formula & space group & system & method & remark & net spin moment [μ_B/atom] \\
\hline
MnTe & P63/mmc & +1% uniaxial strain along [11-20] & HSEsol & not the ground state & 2.3 \\